DFT results

1. Sc₂AgLiS₄ (Imma): r2SCAN magnetic moment 0.00 μB/atom
2. SnCs₄O₄ (Fddd): r2SCAN magnetic moment 0.00 μB/atom